DFT results

PbTl2GeTe2, freestanding sheet, 180°-twisted bilayer, Te-on-Tl stacking | LDA | work function Φ 5.2 eV